Computed values

| Crystal | Symmetry | Case | Theory | Result |
|---|---|---|---|---|
| Zr2Nb2Zn | I4/mmm | spin-orbit: if heavy | r2SCAN meta-GGA | logarithmic mean energy of the phonons that couple in r2SCAN, with any correction for spin-orbit coupling 14.7 meV; London penetration depth without defects in r2SCAN, with any correction for spin-orbit coupling 58 nm; coherence length without defects in r2SCAN, with any correction for spin-orbit coupling 25 nm; spread of the superconducting gap over the Fermi surface in r2SCAN, with any correction for spin-orbit coupling 38 %; product of λ and the phonons' mean square energy in r2SCAN, with any correction for spin-orbit coupling 282 meV²; depairing current density without defects 120 MA/cm² |
| In6HfS8 | Fm-3m | - | r2SCAN+rVV10 | width of the clear window above the lowest plasmon 0.00 eV; width of the hyperbolic range of photon energy 0.00 eV; chroma C* 12; lightness L* 64; redness a* 2; yellowness b* 12 |
| SiPS | Pnma | temperature: 300 | Boltzmann equation in PET-MAD, on a structure that the potential relaxed and DFT didn't | share of the lattice thermal conductivity that is tunnelling between modes at 300 K by the Boltzmann equation in a learned potential 0.75 %; share of the heat-carrying phonons' scattering that is by four-phonon collisions at 300 K by the Boltzmann equation in a learned potential 7.3 %; free path beyond which half of the heat is carried at 300 K by the Boltzmann equation in a learned potential 55.0 nm; lattice thermal conductivity along a at 300 K by the Boltzmann equation in a learned potential 5.75 W/(m K); lattice thermal conductivity along b at 300 K by the Boltzmann equation in a learned potential 44.55 W/(m K); lattice thermal conductivity along c at 300 K by the Boltzmann equation in a learned potential 8.28 W/(m K) |
| Ta2VO6 | P42/mnm | temperature: 300 | Boltzmann equation in r2SCAN+U | mean width of the phonons, as a share of their frequency, in r2SCAN+U at 300 K 2.0 %; share of the lattice thermal conductivity that is tunnelling between modes at 300 K by the Boltzmann equation in r2SCAN+U 5.29 % |
| GaAlO3 | I-4m2 | - | r2SCAN meta-GGA | volume 9.8 Å³/atom |
| LiInGa2 | P4/mmm | - | linear response in PBEsol | electron-phonon coupling λ 0.82 |
| MgRuSn4 | I4/mcm | - | r2SCAN meta-GGA | shear modulus 57 GPa; Young's modulus 139 GPa |
| Fe2Ni | Immm | - | r2SCAN meta-GGA | volume 11.6 Å³/atom |